With MACE-MPA-0 (machine-learned potential), we obtain for Y4N2O3 (C2/m) a shear modulus (Hill average) of 53.90 GPa, a Young's modulus (Hill average) of 138.7 GPa, a Poisson's ratio (Hill average) of 0.287, a longitudinal speed of sound in a polycrystal of 6.027 km/s, a transverse speed of sound in a polycrystal of 3.294 km/s and an elastic Debye temperature of 433.7 K. Calculations on Li4OBrI (#107) with MACE-MPA-0 (machine-learned potential) yield a shear modulus (Hill average) of 15.51 GPa, a Young's modulus (Hill average) of 37.34 GPa, an elastic constant C11 of 65.84 GPa, an elastic constant C12 of 14.55 GPa, an elastic constant C13 of 12.51 GPa and an elastic constant C33 of 17.42 GPa. With MACE-MPA-0 (machine-learned potential), we obtain for Zn2SnSe4 (I-4) a shear modulus (Hill average) of 19.58 GPa, a Young's modulus (Hill average) of 49.30 GPa, an elastic constant C11 of 48.38 GPa, an elastic constant C12 of 26.98 GPa, an elastic constant C13 of 25.68 GPa and an elastic constant C33 of 53.04 GPa. Calculations on Ca$_2$MgNSb (P4/mmm) with GGA-PBEsol yield a shear modulus (Hill average) of 55.62 GPa, a Young's modulus (Hill average) of 130.9 GPa, an elastic constant C11 of 140.1 GPa, an elastic constant C12 of 17.10 GPa, an elastic constant C13 of 39.52 GPa and an elastic constant C33 of 137.1 GPa. With GGA-PBEsol, we obtain for Pt5AuIn2 (I4/mmm) a shear modulus (Hill average) of 69.42 GPa, a Young's modulus (Hill average) of 188.0 GPa, an elastic constant C11 of 323.0 GPa, an elastic constant C12 of 137.6 GPa, an elastic constant C13 of 183.3 GPa and an elastic constant C33 of 279.0 GPa. With PET-OMat-S (machine-learned potential), we obtain for V4W (I4/m) a shear modulus (Hill average) of 29.40 GPa, a Young's modulus (Hill average) of 83.82 GPa, an elastic constant C11 of 237.3 GPa, an elastic constant C12 of 176.5 GPa, an elastic constant C13 of 148.9 GPa and an elastic constant C33 of 269.2 GPa. Calculations on digold sulfide (Pn$\bar{3}$m) (at a pressure of 1 GPa) with GGA-PBEsol yield a shear modulus (Hill average) of 2.42 GPa, a Young's modulus (Hill average) of 7.18 GPa, an elastic constant C11 of 89.62 GPa, an elastic constant C12 of 85.62 GPa and an elastic constant C44 of 2.74 GPa. Calculations on In$_4$GaN$_5$ (Imm2) with PET-OMat-S (machine-learned potential) yield a shear modulus (Hill average) of 63.10 GPa, a Young's modulus (Hill average) of 162.2 GPa, a Poisson's ratio (Hill average) of 0.285, a Vickers hardness (empirical estimate) of 9.528 GPa, a longitudinal speed of sound in a polycrystal of 5.655 km/s and a transverse speed of sound in a polycrystal of 3.101 km/s. Calculations on LuTiGe4 (Amm2) with PET-OMAD-S (machine-learned potential) yield a shear modulus (Hill average) of 58.87 GPa, a Young's modulus (Hill average) of 146.0 GPa, a Poisson's ratio (Hill average) of 0.240, a longitudinal speed of sound in a polycrystal of 4.603 km/s, a transverse speed of sound in a polycrystal of 2.693 km/s and an elastic Debye temperature of 342.4 K. Calculations on ZrNbSi (Ima2) with PET-MAD-S 1.6 (machine-learned potential) yield a shear modulus (Hill average) of 92.97 GPa, a Young's modulus (Hill average) of 227.9 GPa, a Poisson's ratio (Hill average) of 0.226, a longitudinal speed of sound in a polycrystal of 6.298 km/s, a transverse speed of sound in a polycrystal of 3.748 km/s and an elastic Debye temperature of 473.6 K. Calculations on silver zinc phosphate (I$\bar{4}$) with SevenNet-0 (machine-learned potential) yield a shear modulus (Hill average) of 17.56 GPa, a Young's modulus (Hill average) of 48.54 GPa, an elastic constant C11 of 98.42 GPa, an elastic constant C12 of 54.37 GPa, an elastic constant C13 of 60.59 GPa and an elastic constant C33 of 74.38 GPa. With MACE-MPA-0 (machine-learned potential), we obtain for FeNiSi$_2$ (P4/mmm) a shear modulus (Hill average) of 79.26 GPa, a Young's modulus (Hill average) of 215.4 GPa, an elastic constant C11 of 393.4 GPa, an elastic constant C12 of 178.9 GPa, an elastic constant C13 of 206.1 GPa and an elastic constant C33 of 329.8 GPa. With PET-MAD-S 1.6 (machine-learned potential), we obtain for InAl$_2$BSb$_4$ (Amm2) a shear modulus (Hill average) of 31.22 GPa, a Young's modulus (Hill average) of 78.55 GPa, a Poisson's ratio (Hill average) of 0.258, a Vickers hardness (empirical estimate) of 4.714 GPa, a longitudinal speed of sound in a polycrystal of 4.374 km/s and a transverse speed of sound in a polycrystal of 2.498 km/s. With MACE-MPA-0 (machine-learned potential), we obtain for Sc$_2$ZnSnO$_6$ (R3) a shear modulus (Hill average) of 59.84 GPa, a Young's modulus (Hill average) of 157.6 GPa, an elastic constant C11 of 252.3 GPa, an elastic constant C12 of 124.2 GPa, an elastic constant C13 of 86.18 GPa and an elastic constant C33 of 207.7 GPa. With PET-OMAD-S (machine-learned potential), we obtain for pyrite-type magnesium dioxide a shear modulus (Hill average) of 84.25 GPa, a Young's modulus (Hill average) of 208.2 GPa, an elastic constant C11 of 241.4 GPa, an elastic constant C12 of 76.36 GPa, an elastic constant C44 of 85.42 GPa and a Poisson's ratio (Hill average) of 0.236. With MACE-MPA-0 (machine-learned potential), we obtain for Ba$_2$SrIn$_2$ (P$\bar{3}$m1) a shear modulus (Hill average) of 7.87 GPa, a Young's modulus (Hill average) of 20.40 GPa, an elastic constant C11 of 25.81 GPa, an elastic constant C12 of 14.45 GPa, an elastic constant C13 of 9.93 GPa and an elastic constant C33 of 29.79 GPa.